Calculated properties

polar orthorhombic HfO2 (#29), Mg_Hf–La_Hf, ground-state structure at each charge state q
functional: DFT-HSE06
remark: not checked against measurements
lowest diagonal component of the elastic dipole tensor in its principal axes, for charge state -1 and a Fermi level at the valence band edge (positive if it swells the crystal): 9.3 eV
middle eigenvalue of the elastic dipole tensor, charge state -1, E_F at the valence band maximum (positive for lattice expansion): 18.3 eV
P_max(q = -1, E_F = E_VBM), largest eigenvalue of the elastic dipole tensor (positive = expansion): 22.3 eV

4H-SiC (P63mc), As on Si's site next to vanadium (V, which isn't a vacancy) on Si's site, in its lowest form at each charge
functional: DFT-r2SCAN
remark: not checked against measurements
lowest diagonal component of the elastic dipole tensor in its principal axes, for charge state +1 and a Fermi level at the valence band edge (positive if it swells the crystal): 3.0 eV
middle eigenvalue of the elastic dipole tensor, charge state +1, E_F at the valence band maximum (positive for lattice expansion): 10.2 eV
P_max(q = +1, E_F = E_VBM), largest eigenvalue of the elastic dipole tensor (positive = expansion): 11.9 eV